DFT results

1. Ti_Ni substitution at the CSL Σ9 (221)[1-10] symmetric tilt boundary in NiAl (CsCl structure), one solute atom per 0.74 nm²: DFT-PBEsol (remark: not checked against measurements) impurity segregation energy at the most favourable site with respect to a substitutional lattice site in bulk NiAl (negative = exothermic) -1.17 eV